Simulation summary

compound; symmetry; system; functional; remark; surface energy [J m-2]
LiLa2AgO4; P4/mmm; (110) surface; r2SCAN; may be polar; 1.46
Nb4Pt4In3Ga intermetallic; #25; (100) slab; r2SCAN+rVV10; -; 1.75
cesium lead indium bromide Cs6Pb5InBr18; #1; (10-1) slab; r2SCAN+rVV10; -; 0.27
ZrGaAl2 intermetallic; #123; (221) slab; r2SCAN; -; 1.20
gallium oxide Ga2O3; #147; (0001) slab; r2SCAN+rVV10; -; 0.12
GdAl; Pbcm; (021) surface; r2SCAN; -; 1.18
Sr4HfTi3O12; I41/a; (001) surface; r2SCAN; -; 1.25
zirconium titanium carbide Zr3TiC4; #12; (101) slab; r2SCAN; -; 1.68
orthorhombic MoRb2O4; #62; (010) slab; PBEsol; -; 0.22
Hf2NiRuSb2; I-42d; (103) surface, no spin; r2SCAN; may be polar; 1.90
Hg2Be3Si5As10; #82; (310) slab; r2SCAN+rVV10; -; 0.89
CuSeO4; #2; (001) slab; r2SCAN+U+rVV10; -; 0.29
La2CuGa3; P-6m2; (0001) surface; r2SCAN; -; 1.25
ZrGe8Si3Se24; #5; (001) slab; r2SCAN+rVV10; -; 0.55
barium hafnium tin sulfide BaHf2SnS6; #11; (001) slab; r2SCAN+rVV10; -; 0.42
GaSeI; Pca21; (120) surface; r2SCAN+rVV10; -; 0.25